short-circuited Ti(0001)/wurtzite Ga₀.₆₇Sc₀.₃₃N(0001)/Ti(0001) capacitor, 8 cation layers thick, ordered alloy with zigzag minority-cation chains, hcp Ti strained to match the film, single domain by r²SCAN+rVV10 (remark: not checked against measurements) → lower principal value of the electrode's lattice-mismatch strain when fitted to the film (positive if stretched) -2.2 %, higher principal epitaxial strain of the electrode on the film (tensile positive) -2.2 %
shorted thin-film capacitor of wurtzite-structured AlN(0001) with Si-terminated NiSi₂(001) as top and bottom electrodes, 8-cation-plane slab, NiSi₂ of the fluorite type strained in plane to fit the ferroelectric, abrupt interfaces, no domain walls by r²SCAN+rVV10 (remark: not checked against measurements) → lower principal value of the electrode's lattice-mismatch strain when fitted to the film (positive if stretched) 0.0 %, higher principal epitaxial strain of the electrode on the film (tensile positive) 3.9 %
ferroelectric orthorhombic (Pca2_1) ZrO₂(001) sandwiched between short-circuited Si-terminated NiSi₂(001) electrodes, 8 cation layers, fluorite (C1) NiSi₂ pseudomorphic to the film, single ferroelectric domain, abrupt junctions, P relative to centrosymmetric cubic fluorite by r²SCAN+rVV10 (remark: not checked against measurements) → lower principal value of the electrode's lattice-mismatch strain when fitted to the film (positive if stretched) -5.8 %, higher principal epitaxial strain of the electrode on the film (tensile positive) -1.9 %
ferroelectric orthorhombic (Pca2_1) HfO₂(001) sandwiched between short-circuited Si-terminated MoSi₂(001) electrodes, 8 cation planes thick, tetragonal MoSi2 strained to fit the film, abrupt single-domain model, polarization counted from cubic fluorite by r²SCAN+rVV10 (remark: not checked against measurements) → lower principal value of the electrode's lattice-mismatch strain when fitted to the film (positive if stretched) -0.9 %, higher principal epitaxial strain of the electrode on the film (tensile positive) 3.3 %
wurtzite Al₀.₇₅Sc₀.₂₅N(0001) thin-film capacitor with its top and bottom Ni(111) electrodes shorted together, film: 8 cation layers, single domain, alloy ordering: zigzag minority-cation chains, electrodes: FCC Ni strained to film, interfaces: abrupt by r²SCAN+rVV10 (remark: not checked against measurements) → lower principal value of the electrode's lattice-mismatch strain when fitted to the film (positive if stretched) -1.1 %, higher principal epitaxial strain of the electrode on the film (tensile positive) -0.5 %
(111)-oriented polar orthorhombic Hf₀.₅Zr₀.₅O₂ (space group Pca2_1) between short-circuited (0001)-oriented ruthenium electrodes, 6 cation planes thick, ordered alloy, at +1% biaxial strain, hcp Ru strained to fit the film, abrupt single-domain model, polarization counted from cubic fluorite by r²SCAN+rVV10 (remark: not checked against measurements) → lower principal value of the electrode's lattice-mismatch strain when fitted to the film (positive if stretched) 0.9 %, higher principal epitaxial strain of the electrode on the film (tensile positive) 3.6 %
shorted thin-film capacitor of wurtzite-structured AlN(0001) with Si-terminated CoSi₂(111) as top and bottom electrodes, 8-cation-plane slab, CoSi₂ of the fluorite type strained in plane to fit the ferroelectric, abrupt interfaces, no domain walls by r²SCAN+rVV10 (remark: not checked against measurements) → lower principal value of the electrode's lattice-mismatch strain when fitted to the film (positive if stretched) -4.6 %, higher principal epitaxial strain of the electrode on the film (tensile positive) -4.6 %
short-circuited Pt(001)/BaTiO₃(001)/Pt(001) capacitor with a tetragonal P4mm film, 17-cation-layer film, BaO termination, biaxial epitaxial strain of -2%, fcc-Pt strained to the film lattice, abrupt monodomain model by r²SCAN+rVV10 (remark: not checked against measurements) → lower principal value of the electrode's lattice-mismatch strain when fitted to the film (positive if stretched) -1.3 %, higher principal epitaxial strain of the electrode on the film (tensile positive) -1.3 %
ferroelectric o-phase (Pca21) ZrO₂ (001) layer between two grounded O-terminated IrO₂ (100) contacts, 8 cation planes thick, rutile IrO2 strained to fit the film, single domain, polarization counted from cubic fluorite by r²SCAN+rVV10 (remark: not checked against measurements) → lower principal value of the electrode's lattice-mismatch strain when fitted to the film (positive if stretched) -4.2 %, higher principal epitaxial strain of the electrode on the film (tensile positive) -2.5 %
tetragonal (P4mm) PbTiO₃(001) sandwiched between SrO-terminated SrRuO₃(001) electrodes under short-circuit conditions, abrupt interfaces, cubic-phase perovskite SrRuO₃ strained to match a single-domain, TiO₂-terminated film of 17 cation planes by r²SCAN+rVV10 (remark: not checked against measurements) → lower principal value of the electrode's lattice-mismatch strain when fitted to the film (positive if stretched) -1.0 %, higher principal epitaxial strain of the electrode on the film (tensile positive) -1.0 %
a shorted capacitor of wurtzite Al0.67Sc0.33N (0001) between Ti-ended TiN(111) electrodes, 10 cation planes thick, ordered alloy with zigzag chains of the rarer cation, rock-salt TiN strained to fit the film, abrupt single-domain model by r²SCAN+rVV10 (remark: not checked against measurements) → lower principal value of the electrode's lattice-mismatch strain when fitted to the film (positive if stretched) -5.6 %, higher principal epitaxial strain of the electrode on the film (tensile positive) -5.1 %
wurtzite AlN(0001) thin-film capacitor with its top and bottom Mo(110) electrodes shorted together, monodomain ferroelectric 8 cation layers thick, bcc Mo strained to be commensurate with it, sharp interfaces by r²SCAN+rVV10 (remark: not checked against measurements) → lower principal value of the electrode's lattice-mismatch strain when fitted to the film (positive if stretched) -1.3 %, higher principal epitaxial strain of the electrode on the film (tensile positive) 0.8 %